Within LAK on r2SCAN geometries, an O atom (bonded to 2 In, 1 Ga and 1 Zn; 2.06 Å from the defect) at an O vacancy holding one H (charge -1; as H on metal; the missing O was bonded to 2 In, 1 Ga and 1 Zn; nearest metals In at 1.6 Å, In at 2.0 Å, Zn at 2.2 Å, Ga at 3.3 Å and Ga at 3.4 Å) in amorphous InGaZnO4 (remark: such values missed their lab check; a learned potential made the glass; metals trap two of the electrons, and in HSE06 such forms are almost never as stable as charge +1) is found to have an oxygen-17 quadrupolar coupling C_Q of 1.77 MHz.